DFT results

AuSn3 [P4/mmm] by PET-OMat-S (machine-learned potential) => ΔEf 0.05 eV/atom
tetragonal HgZnSe2 [P-4m2, No. 115] by r2SCAN+D3(BJ) => ΔEf -0.51 eV/atom